Simulation summary

When AlBa2F7 (P42/m) is calculated with DFT-r2SCAN, the static relative permittivity is 7.6.